## LuRu2Ga2B (space group P4/mmm)
WC results
density of states within about 0.2 eV of the Fermi energy: 0.305 states/eV per atom

## L12 Ir3Ta, 6 GPa
HISS results
density of states within about 0.2 eV of the Fermi energy: 0.186 states/eV per atom
average v_F: 8.944 10⁵ m/s

## Ru2O3 (space group C2/c, monoclinic)
LDA results
density of states within about 0.2 eV of the Fermi energy: 0.697 states/eV per atom

## Co4NiTi (space group F-43m, cubic)
LDA results
density of states within about 0.2 eV of the Fermi energy: 1.715 states/eV per atom
spin polarization around the Fermi energy: -67.45 %
max. atomic spin moment m_s: 1.202 Bohr magnetons

## IrPdGeSi (space group P4mm, tetragonal)
LDA results
density of states within about 0.2 eV of the Fermi energy: 0.463 states/eV per atom
average v_F: 5.136 10⁵ m/s

## ZnPd3Ag2 (space group P4/mmm, tetragonal)
r²SCAN results
density of states within about 0.2 eV of the Fermi energy: 0.288 states/eV per atom

## HfAu4Zn (space group Cmmm)
HSE06 results
density of states within about 0.2 eV of the Fermi energy: 0.268 states/eV per atom

## Ta2C (space group R-3m, rhombohedral), at the lattice parameters of Hf2C
r²SCAN results
density of states within about 0.2 eV of the Fermi energy: 0.612 states/eV per atom
average v_F: 2.840 10⁵ m/s

## In5N3Sb2 (space group R-3m, rhombohedral)
HISS results
density of states within about 0.2 eV of the Fermi energy: 0.224 states/eV per atom

## VTa2Si2Ge (space group Cmmm, orthorhombic)
r²SCAN results
density of states within about 0.2 eV of the Fermi energy: 0.491 states/eV per atom
direction-averaged ω_p: 6.126 eV
orientationally averaged ρλ figure of merit: 9.175 10⁻¹⁶ Ω m²

## Ga2Pt3Mn (space group P-3m1, trigonal)
r²SCAN results
remark: not the ground state
density of states within about 0.2 eV of the Fermi energy: 0.352 states/eV per atom
spin polarization around the Fermi energy: 2.56 %
max. atomic spin moment m_s: 4.207 Bohr magnetons

## VTiHfN3 (space group P3m1, trigonal), (0001) in-plane biaxial strain of +1.6%
MS-PBEl results
density of states within about 0.2 eV of the Fermi energy: 0.506 states/eV per atom
total energy per atom referenced to zero strain: 6.823 meV atom⁻¹
avg. in-plane stress (+ = tension): 6.884 GPa

## PtTiZr2Si4 (space group Pm, monoclinic), at the lattice parameters of Zr2TiNiSi4
HSE06 results
remark: doubtful: the average over energy may be far from the value at the Fermi level itself, and can even change the other way
density of states within about 0.2 eV of the Fermi energy: 0.346 states/eV per atom

## Hg2WMoN4 (space group P-6m2)
r2SCAN-L results
density of states within about 0.2 eV of the Fermi energy: 0.429 states/eV per atom

## RhP (space group Pnma), on the lattice of CoP
r²SCAN results
density of states within about 0.2 eV of the Fermi energy: 0.276 states/eV per atom

## Ga2Pt3Sr (space group P6/mmm, hexagonal)
optB88-vdW results
density of states within about 0.2 eV of the Fermi energy: 0.257 states/eV per atom